When ordered CdS0.5Te0.5 [I-42d] is calculated with r²SCAN, the CBM effective mass is 0.11 mₑ.
When SbSe2 [C2/m] ((001) biaxial strain, ε = -1%) is calculated with rVV10 (remark: doubtful), the CBM effective mass is 0.26 mₑ.
When LaGaH4F2 [I4/mmm] is calculated with HSE06, the CBM effective mass is 0.85 mₑ.
As measured, unstrained HgSe (F-43m) has an electron mass of 0.03 m_e (density-of-states). When cinnabar-type HgSe (applied [11-20]–[1-100] shear of +2.4%) is calculated with HSE06+D3(BJ), the CBM effective mass is 0.47 mₑ.
We ran r²SCAN+rVV10 on MgZnPbTiO6 [R3] (constrained to the MgZnPbMnO6 lattice) (remark: doubtful) and found that its CBM effective mass is 0.54 mₑ.
When Na2TlPS4 [I-42m] is calculated with PBEsol (remark: doubtful), the CBM effective mass is 1.14 mₑ.
We ran r²SCAN on Cs2PdS2 [Immm] (remark: doubtful) and found that its CBM effective mass is 1.43 mₑ.
We ran PBEsol on AgVI4 [C2] (remark: doubtful) and found that its CBM effective mass is 2.12 mₑ.
When Ca4SbBr5 [C2/m] is calculated with PBEsol, the CBM effective mass is 0.44 mₑ.
We ran revTPSS on ScPb2TaO6 [P4/mmm] (at 16 GPa) (remark: doubtful) and found that its CBM effective mass is 0.42 mₑ.
As measured, As2Te3 (C2/m) has an electron mass of 0.36 m_e (300 K). When As2Te3 [Pnma] is calculated with r²SCAN+D3(BJ), the CBM effective mass is 0.18 mₑ.
We ran LDA on Li2SiSe3 [Cc] and found that its CBM effective mass is 0.35 mₑ.